First-principles data

1. TiZnK2O4 [No. 29]: HSE06 net magnetization 0.00 μB per atom
2. Ca2NdTaO6 [Pc]: r2SCAN (remark: 4f moments left out) net magnetization 0.00 μB per atom
3. Pd5Fe3 [No. 65]: r2SCAN net magnetization 1.44 μB per atom
4. Sn3Pr5 [No. 140]: r2SCAN (remark: 4f moments left out; the magnetic order is undecided) net magnetization 0.41 μB per atom
5. Bi2Ge2Se5 [No. 164]: r²SCAN+rVV10 net magnetization 0.00 μB per atom
6. HfBa2O4 [No. 139]: r2SCAN net magnetization 0.00 μB per atom
7. Bi3Ba5O [No. 140]: r2SCAN net magnetization 0.00 μB per atom
8. Sr4Hf3TiO12 [P-1]: r2SCAN net magnetization 0.00 μB per atom
9. Cd2Si2SbAs3 [No. 5]: HSE06 net magnetization 0.00 μB per atom
10. PtCu2Y2SrBa2O10 [No. 12]: r²SCAN+U net magnetization 0.00 μB per atom
11. ZrTi2Bi [P42/mmc]: r²SCAN+rVV10 net magnetization 0.00 μB per atom
12. BeHg2Te3 [No. 44]: r2SCAN net magnetization 0.00 μB per atom
13. Al3O7P [No. 160]: r2SCAN net magnetization 0.00 μB per atom
14. Ba2Si5N8 [No. 31]: r²SCAN+rVV10 net magnetization 0.00 μB per atom
15. terbium gallium borate [No. 155]: r2SCAN (remark: 4f moments left out) net magnetization 0.00 μB per atom
16. AlMgH5 [No. 20]: r²SCAN+rVV10 net magnetization 0.00 μB per atom